Calculated properties

| formula | symmetry | system | functional | result |
|---|---|---|---|---|
| trigonal Ir2CuAl6 | P-3m1, no. 164 | - | rVV10 | formation energy from the elements -0.53 eV per atom |
| tetragonal BaCu2Ga2 | I4/mmm, no. 139 | - | vdW-DF2 | DOS within ~0.2 eV of EF 0.619 states/eV per atom |
| tetragonal ZrTa | P4/nmm, no. 129 | - | PET-OMAD-S (machine-learned potential) | arithmetic mean of the Voigt and Reuss shear moduli 24.12 GPa; isotropic Young's modulus in the Voigt–Reuss–Hill (VRH) scheme 67.19 GPa; c11 135.7 GPa; c12 99.21 GPa; c13 88.67 GPa; c33 121.2 GPa |
| rhombohedral YAl3O6 | R3, no. 146 | - | r²SCAN | lattice parameter a 5.021 Å; unit cell dimension c 13.19 Å; ρ_calc 4.599 g/cc; avg. NN distance rNN 1.903 Å; shortest bond length from Al to its first coordination sphere 1.851 Å; distance from Al to its farthest first-shell neighbor 1.976 Å |
| trigonal Cu3In2 | P-3m1, no. 164 | same cell size and shape as Ag3In2 | GGA-PBEsol | c-axis resistivity scaling figure of merit (ρ0λ) 16.05 10⁻¹⁶ Ω m² |
| triclinic ScBr2Cl | P1, no. 1 | - | r2SCAN+D3(BJ) | formation energy from the elements -2.29 eV per atom |
| rhombohedral In3AlAs4 | R3m, no. 160 | - | HSE | lattice parameter a 4.242 Å; unit cell dimension c 41.62 Å; ρ_calc 5.154 g/cc; avg. NN distance rNN 2.569 Å |
| orthorhombic PbGe3Si | Imm2, no. 44 | - | PET-OMAD-S (machine-learned potential) | formation energy from the elements 0.17 eV per atom |